First-principles data

With r2SCAN+U, quasi-harmonic to first order, we obtain for spinel GeNi₂O₄ a mean linear thermal expansion at 300 K by r2SCAN+U of 6.0 10⁻⁶/K, a mean linear thermal expansion from 300 to 1000 K by r2SCAN+U of 7.5 10⁻⁶/K, a mean Grüneisen parameter at 300 K by r2SCAN+U of 1.18 and a thermal pressure coefficient at 300 K by r2SCAN+U of 3.63 MPa/K.
Calculations on GaMoO₄ [I4₁md] with r2SCAN+U, quasi-harmonic to first order yield a mean linear thermal expansion at 300 K by r2SCAN+U of 4.7 10⁻⁶/K, a mean linear thermal expansion from 300 to 1000 K by r2SCAN+U of 6.0 10⁻⁶/K, a mean Grüneisen parameter at 300 K by r2SCAN+U of 1.07 and a thermal pressure coefficient at 300 K by r2SCAN+U of 3.05 MPa/K.
Calculations on Ca2MnF6 [P-3m1] with r2SCAN+U, quasi-harmonic to first order yield a mean linear thermal expansion at 300 K by r2SCAN+U of 23.0 10⁻⁶/K, a mean Grüneisen parameter at 300 K by r2SCAN+U of 2.26 and a thermal pressure coefficient at 300 K by r2SCAN+U of 6.38 MPa/K.